First-principles data

- Cd2MgSe2S (100) [Cmc21, No. 36], CdSe-terminated, with MgS beneath, from the bulk band edges: HSE06 ionization energy 6.78 eV
- rock-salt calcium telluride (210) [Fm-3m, No. 225], terminated by a half layer of CaTe, with CaTe beneath, from the bulk band edges: HSE06 ionization energy 5.01 eV
- thortveitite-type calcium pyroarsenate (010) [C2/m, No. 12], Ca-terminated, with 2 O beneath, from the bulk band edges: HSE06 ionization energy 7.12 eV
- Tm2(C2O4)3·6H2O (-121) [P-1, No. 2], TmC2O6H5-terminated, with CO3H beneath, from the bulk band edges: r2SCAN+rVV10 (remark: 4f levels left out) ionization energy 7.45 eV